| compound | symmetry | functional | cell volume per atom [Å3/atom] |
|---|---|---|---|
| Pd₈Fe₂V | C2/m | r2SCAN meta-GGA | 14 |
| ZnPd₂Sc | I4/mmm | r2SCAN meta-GGA | 16 |
| Ca2EuSbO6 | Pc | r2SCAN meta-GGA | 13 |
| La5Au4Ga | P4/mmm | r2SCAN meta-GGA | 27 |